NdB2C2 (space group P4/mbm) was studied in r²SCAN, where its nearest neighbours (B–C) equals 1.53 Å and its nearest neighbours (Nd–C) equals 2.78 Å.
rhombohedral Cl1 H1 Lu1 (space group R-3m) was studied in r²SCAN+rVV10, where its nearest neighbours (Lu–H) equals 2.11 Å and its nearest neighbours (Lu–Cl) equals 2.67 Å.
tetragonal aluminum antimonate (space group I4_1md) was studied in r²SCAN, where its nearest neighbours (Al–O) equals 1.90 Å and its nearest neighbours (Sb–O) equals 1.95 Å.
Within r²SCAN, pseudobrookite Sc2TiO5 is found to have a nearest neighbours (Ti–O) of 1.86 Å and a nearest neighbours (Sc–O) of 2.04 Å.
Within r²SCAN, ZrCuSiAs-type LaZnAsO is found to have a nearest neighbours (La–O) of 2.38 Å and a nearest neighbours (Zn–As) of 2.56 Å.
Sr3CoN3 (space group P63/m) was studied in r²SCAN, where its nearest neighbours (Co–N) equals 1.82 Å and its nearest neighbours (Sr–N) equals 2.57 Å.
tetragonal Ga2 Mg1 Te4 (space group I-4) was studied in r²SCAN+rVV10, where its nearest neighbours (Ga–Te) equals 2.63 Å and its nearest neighbours (Mg–Te) equals 2.80 Å.
orthorhombic zinc metasilicate pyroxene was studied in r²SCAN, where its nearest neighbours (Si–O) equals 1.61 Å and its nearest neighbours (Zn–O) equals 1.91 Å.
Within r²SCAN, monoclinic O9 Pb3 Ti1 Zr2 (space group Cm) is found to have a nearest neighbours (Ti–O) of 1.77 Å, a nearest neighbours (Zr–O) of 2.01 Å and a nearest neighbours (Pb–O) of 2.38 Å.
cubic Ba4 Cu3 O9 Sc1 (space group Pm-3n) was studied in r²SCAN, where its nearest neighbours (Cu–O) equals 1.85 Å, its nearest neighbours (Sc–O) equals 2.12 Å and its nearest neighbours (Ba–O) equals 2.81 Å.
CeHo3S6 (space group P21/m) was studied in r²SCAN, where its nearest neighbours (Ho–S) equals 2.65 Å and its nearest neighbours (Ce–S) equals 2.91 Å.
trigonal Hg2 S3 Zn1 (space group P3m1) was studied in r²SCAN, where its nearest neighbours (Zn–S) equals 2.32 Å and its nearest neighbours (Hg–S) equals 2.52 Å.